Computed values

At the RPBE-D3//r2SCAN+rVV10 level, H2 on a suspended single layer of WSe2 (molecular adsorbate, areal density 0.66 nm⁻²) (remark: not checked against measurements) shows an adsorption energy, defined as E(adsorbate/surface) − E(surface) − E(free adsorbate) of -0.06 eV.
At the PBEsol level, wurtzite GaN alloyed with Sc at 25% of the cation sites (fully relaxed, one Ga36Sc12N48 SQS, lowest unconstrained polarization switching pathway found for 48 f.u.) (remark: not checked against measurements) shows a ferroelectric switching barrier of 88.7 meV per formula unit.
At the HSE06 level, Tc on Mg's site in MgO [Fm-3m] (in its lowest form at each charge) (remark: the supercell may bias an open shell's anisotropy; not checked against measurements) shows a hydrostatic strain-induced shift in formation energy for charge state q = +2 at ΔV/V = -1.5%, with EF at the valence band maximum of 82 meV, a hydrostatic strain-induced shift in formation energy for charge state q = +2 at ΔV/V = +1.5%, with EF at the valence band maximum of -78 meV, a ΔEf at -2% biaxial strain in the (001) plane, lowest-energy defect orientation, q = +2, EF = E_VBM of 254 meV, a ΔEf at +2% biaxial strain in the (001) plane, lowest-energy defect orientation, q = +2, EF = E_VBM of -88 meV, a formation energy at -1% strain under [110] uniaxial stress relative to the unstrained crystal, charge state +2, energetically most favourable orientation, Fermi level at the valence band maximum of 100 meV and a formation energy at +1% strain under [110] uniaxial stress relative to the unstrained crystal, charge state +2, energetically most favourable orientation, Fermi level at the valence band maximum of 56 meV.
According to DD-r2SCAN, Te on O's site in beta-Ga2O3 [C2/m] (on the O site with 3 Ga neighbours at a mean 1.91 Å, net spin 0 μB at charge +2 and 1 μB at charge +1) (remark: one charge is never the lowest (negative U)) has a (+/2+) defect level above the top of the valence band of 2.91 eV and a (+/2+) defect level below the bottom of the conduction band of 2.63 eV.
At the r2SCAN+rVV10 level, the removal of one surface atom as GaF3(g) on InGaZnO4 (amorphous, OH-terminated, rearranged) with F substituted for OH at an areal density of 6.9 nm⁻² (1.16 nm² surface cell) (remark: not checked against measurements; an upper bound; one patch of a glass that a learned potential made) shows a ΔE_removal at the most favorable site found, with any ligands drawn from the surface of 6.18 eV.
According to optB88-vdW//rev-vdW-DF2, the reaction Ru(C2H5)Cp(CO)2* → Ru(cyclo[CCHCHCHCH])(C2H5)(CO)2* + H* on Ru(10-15) precovered with 8.9 NH per nm² (surface cell area 1.69 nm²) (remark: the same calculation in rev-vdW-DF2 missed its lab check on clean surfaces' barriers) has an activation energy from the adsorbed reactant of 1.15 eV and a transition-state level on the energy profile, with the gas-phase reactant as zero of -0.40 eV.
According to r2SCAN+rVV10//rev-vdW-DF2, the reaction HCOOH* → CHOH* + O* on Mo(111) (remark: not checked against measurements) has a surface reaction energy ΔE, each adsorbate in its own cell of -0.53 eV.
According to RPBE//r2SCAN+rVV10, the reaction O-H* + Ti(OiPr)4 → O-Ti(OiPr)3* + iPrOH (first ligand exchange) on hydroxylated ZrO2 (monoclinic) (001), 7.5 bridging OH/nm^2 (1.07 nm² surface cell) (remark: not checked against measurements) has a reactant adsorption energy (negative if bound) of 1.10 eV, a ΔE_rxn from the separated reactants to the separated products of 0.78 eV, a best-site reaction energy including product desorption, from separated reactants to separated products (best of the sites found) of 0.13 eV, a reaction energy ΔE, separated reactants → adsorbed products (before desorption) of 1.26 eV and a product desorption energy of -0.48 eV.